## Ca4Sn3GeN8 (space group R-3m), neutral Ca interstitial, 32-atom cell
DFT-r2SCAN results
maximum displacement of a host atom from its unrelaxed position: 1.620 angstrom

## ordered Cd₀.₂₅Zn₀.₇₅S₀.₇₅Se₀.₂₅ (space group Cm)
r2SCAN+SOC results
CBM effective mass: 0.17 m_e

## Al4 Cu2 Ni1 Ru1 (space group Amm2), neutral Ru vacancy, 32-atom supercell, referenced to the pure elements
r2SCAN+rVV10 results
defect formation energy: 1.69 eV

## Cu2 In2 S4 Se1 Zn1 (space group Cm)
SG4 results
remark: doubtful: it includes the strain energy of another functional's geometry
ΔHf: -0.47 eV per atom

## B1 Rh3 Sn1 (space group I4/mcm), (100) facet, 11.4 Å slab
DFT-r2SCAN results
E_surf: 1.69 J m⁻²

## RbScTe2 (space group R-3m), (11-20) surface, 10.6 Å film
DFT-HSE06 results
mean nearest-neighbour (NN) spacing: 3.047 angstrom
slab thickness d between the centres of the outermost atoms: 9.628 angstrom
minimum interatomic distance: 2.777 angstrom

## Al3 As2 Ga1 N1 P1 (space group Cm)
r2SCAN0 results
volume: 18.2 Å^3/atom

## scheelite zirconium orthogermanate, substitutional Sn on the Ge site, substitution level 1/4
MS2 results
remark: doubtful: it includes the strain energy of another functional's geometry
substitution energy: 0.16 eV

## Cu1 Rb2 S4 Ta1 (space group Fddd), neutral S vacancy, 32-atom supercell, referenced to the pure elements
DFT-r2SCAN results
defect formation energy: 3.79 eV

## As1 Cr1 Ti1 (space group P-62m), neutral Cr-on-As antisite defect (next to 3 Cr and 6 Ti), 27-atom supercell
DFT-HSE06 results
DOS within ~0.4 eV of EF: 0.273 states/eV per atom

## Al1 Fe3 V2 (space group P4/mmm)
DFT-PBEsol results
second-order elastic constant C13: 152.7 GPa
second-order elastic constant C33: 377.6 GPa
second-order elastic constant C44: 112.0 GPa
largest on-site spin moment: 0.842 μB
VRH Poisson's ratio: 0.288
isotropic aggregate VP: 7.252 km/s

## MgYPd4Sn2 (space group R-3m), (10-10) surface, 4.0 Å film
optPBE-vdW results
remark: doubtful: it includes the strain energy of another functional's geometry
E_surf: 1.15 J m⁻²

## Hf2 Mo1 Si2 (space group P4/mbm)
DFT-HSE06 results
volume: 16.6 Å^3/atom

## Bi1 Cu4 Sn3 (space group Pmm2), substitutional Sb on the Bi site, substitution level 1/4
r2SCAN+SOC results
remark: doubtful: it includes the strain energy of another functional's geometry
substitution energy: -0.42 eV

## Al1 Si1 Te1 (space group R-3m)
rVV10 results
mh* (harmonic average over directions): 0.280 m_e

## C2 Ga1 Hf3 (space group P6₃/mmc)
r2SCAN+SOC results
DOS within ~0.4 eV of EF: 0.218 states/eV per atom